Calculated properties

Q: What does binary-encounter-Bethe (BEB) theory on G0W0 levels//ωB97X-D3(BJ) give for gaseous AsH2(SiMe3) (name: (trimethylsilyl)arsine) (remark: not checked against measurements)?
A: The ionization rate constant K$_{iz}$ for Maxwellian electrons at T$_e$ = 2 eV is 6e-16 m³/s, the ionization rate constant K$_{iz}$ for Maxwellian electrons at T$_e$ = 3 eV is 4.6e-15 m³/s, the ionization rate constant K$_{iz}$ for Maxwellian electrons at T$_e$ = 5 eV is 2.9e-14 m³/s and the ionization rate constant K$_{iz}$ for Maxwellian electrons at T$_e$ = 10 eV is 1.4e-13 m³/s.

Task: estimate the binary-encounter-Bethe (BEB) theory on G0W0 levels//ωB97X-D3(BJ) result for gaseous SbH2 (name: antimony dihydride) (remark: not checked against measurements).
Answer: ionization rate constant K$_{iz}$ for Maxwellian electrons at T$_e$ = 2 eV 4.1e-16 m³/s, ionization rate constant K$_{iz}$ for Maxwellian electrons at T$_e$ = 3 eV 2.7e-15 m³/s, ionization rate constant K$_{iz}$ for Maxwellian electrons at T$_e$ = 5 eV 1.4e-14 m³/s and ionization rate constant K$_{iz}$ for Maxwellian electrons at T$_e$ = 10 eV 5.8e-14 m³/s